First-principles data

Task: estimate the PBEsol result for HfSc2PdCu2Zn3 (Amm2).
Answer: mean distance from Sc to its 13 nearest neighbours 2.920 Å